DFT results

ωB97X-D3(BJ) predicts that gaseous Se(vinyl)Cl (name: chloro(vinyl)selenium) has a Hirshfeld charge on the Se atom of 0.13 e, a Hirshfeld charge on the vinyl ligand of -0.05 e and a Hirshfeld charge on the Cl atom of -0.08 e.

ωB97X-D3(BJ) gives gaseous SeHBr⁻ (doublet, anion of: bromohydridoselenium) a Hirshfeld charge on the Se atom of -0.39 e, a Hirshfeld charge on the H atom of 0.00 e, a Hirshfeld charge on the Br atom of -0.61 e, a Hirshfeld spin population on the Se atom of 0.65, a Hirshfeld spin population on the H atom of 0.01 and a Hirshfeld spin population on the Br atom of 0.34.